First-principles data

P2 S1 Zn4 [P4/mmm] / PET-MAD-S 1.6 (machine-learned potential) / cell volume per atom: 17.9 Å^3/atom
ordered Mg$_{0.5}$Zn$_{0.5}$Cl$_{2}$ [C2/m] / PBE+D3(BJ) / cell length a: 11.87 angstrom / cell length b: 3.584 angstrom / unit-cell parameter c: 6.199 angstrom / D$_{calc}$: 2.961 g cm⁻³ / mean nearest-neighbour (NN) spacing: 2.478 angstrom / β (conventional cell): 100.0 degrees
ordered Ga$_{0.6}$Al$_{0.4}$Sb [Imm2] / DFT-PBEsol / D$_{calc}$: 5.010 g cm⁻³ / mean nearest-neighbour (NN) spacing: 2.652 angstrom / cell length a: 4.346 angstrom / cell length b: 21.70 angstrom / unit-cell parameter c: 6.128 angstrom / average Sb-site bond length (4 nearest neighbors): 2.658 angstrom
TaNbO5 [Pm], +0.8% biaxial strain in the (001) plane / DFT-PBEsol / strain energy per atom: 2.498 meV atom⁻¹ / mean biaxial stress (tension positive): 3.649 GPa
Ni1 Pt1 [P4/nmm] / DFT (r2SCAN) / calculated bandgap energy: 0.00 eV; vs lab value: Pt0.5Ni0.5 (alloy, disordered fcc, Fm-3m): band gap = 0 eV (a metal, no gap)
ordered Ga$_{0.25}$Al$_{0.75}$N [P$\bar{4}$3m] / DFT-PBEsol / compression modulus: 199 GPa
AgSe [Cccm] / DFT (LDA) / cell volume per atom: 24.0 Å^3/atom
CsCl-type HfOs / rev-vdW-DF2 / DOS within ~0.2 eV of E$_{F}$: 0.140 states/eV per atom
Al4N3P [P-43m] / optB88-vdW / cell volume per atom: 12.8 Å^3/atom
ordered GaP$_{0.75}$As$_{0.25}$ [Amm2], +1.5% strain applied along the [100] axis / GFN1-xTB (tight binding) / strain energy per atom: 1.430 meV atom⁻¹ / stress along the uniaxial loading direction (positive for tension): 1.349 GPa
ordered Mg$_{0.5}$Zn$_{0.5}$S$_{0.625}$Se$_{0.375}$ [R3m], -3% (0001) biaxial strain / DFT-PBEsol / out-of-plane strain normal to (0001): 2.170 %
O6 Pb3 Se1 [Cmcm] / r2SCAN+rVV10 (remark: doubtful) / directionally averaged hole effective mass (harmonic mean): 4.148 m0
Al1 Ga2 N1 P2 [Imm2] / PBE+D3(BJ) / average electron effective mass: 0.12 m0
ordered AlP$_{0.5}$Sb$_{0.5}$ [R3m], +2% biaxial strain parallel to (0001), zero out-of-plane strain / PET-OMat-S (machine-learned potential) (remark: without LO-TO splitting) / top zone-centre optical mode: 395 1/cm
CsRbSnBrI5 [Imm2] / LAK / average electron effective mass: 0.27 m0
OII-hafnium(IV) oxide, -2.25% (100) biaxial strain / DFT (r2SCAN) / mean biaxial stress (tension positive): -11.76 GPa